Computed values

We ran r2SCAN on La2Ti2O7 in P21 and found that its crystallographic density D$_{x}$ is 5.76 g cm⁻³, its formation energy with respect to competing phases is -27 meV/atom and its cohesive energy is 7.01 eV/atom. Experimentally, La2Ti2O7 (P21) has a density of 5.6 g/cm³.
When tetragonal BiOBr in P4/nmm is calculated with r2SCAN+D4, the crystallographic density D$_{x}$ is 7.97 g cm⁻³ and the formation energy with respect to competing phases is -79 meV/atom. In the lab, it shows a density of 8.082 g/cm³ (tetragonal, 288 K).